Computed values

Formula; Symmetry; Case; Theory; Remark; Result; lab value
GeCSi6; #35; -; r²SCAN; -; volume per atom 19 Å3/atom; -
SrCoAsO6(11-20) slab; #149; film thickness 7.3 Å; HSE; -; surface energy σ 0.6 J/m^2; -
VPd6Sb; #123; neutral antimony on the vanadium site (Sb_V), 32-atom simulation cell; r²SCAN; -; "spin polarisation near the Fermi level 32.06 %; M_tot per cell 6.397 Bohr magnetons; largest atomic spin magnetic moment 2.022 Bohr magnetons"; -
NaLiSn2Br6; #146; bismuth at the tin position (BiSn) (site 1 of 2), 1 out of 6; HSE; -; "M_tot per cell 1 Bohr magnetons; largest atomic spin magnetic moment 0.403 Bohr magnetons"; -
Ti2Ni; #227; lead at the titanium position (PbTi) (14-fold site), 1 out of 16; optPBE-vdW; -; average DOS within approximately ±0.4 eV of the Fermi level 1.416 states/eV per atom; -
Ti5MoSe8; #2; close dopant pair; GFN1-xTB (tight binding); doubtful: it includes the strain energy of another functional's geometry; pairwise interaction energy ΔE_int (positive = repulsive) -0.109 eV; -
Ba2SrPd4Bi3; C222; Sn substituting for Bi (5-fold site), 1 in 9; HSE; -; average DOS within approximately ±0.4 eV of the Fermi level 0.362 states/eV per atom; -
PdNi6; #139; cobalt at the nickel position (CoNi) (site 2 of 3), 1 out of 30; GGA-PBEsol; -; "average DOS within approximately ±0.4 eV of the Fermi level 1.468 states/eV per atom; spin polarisation near the Fermi level -63.55 %; M_tot per cell 21.35 Bohr magnetons; largest atomic spin magnetic moment 1.845 Bohr magnetons"; -
In4GaP4As(100) slab; #44; film thickness 8.2 Å; HSEsol; -; E_vac − E_VBM 5.5 eV; -
Ca2Pd5PtAl4; #65; -; GGA-PBEsol; -; calculated band gap 0.0 eV; -
Ti2GeN; #166; -; r²SCAN; -; "lattice parameter a 3.032 Å; length of lattice vector c 19.52 Å"; -
GaP(001) slab; #136; film thickness 7.7 Å; SCAN+rVV10; -; E_vac − E_CBM 4.1 eV; GaP (cubic, F-43m): electron affinity 4 eV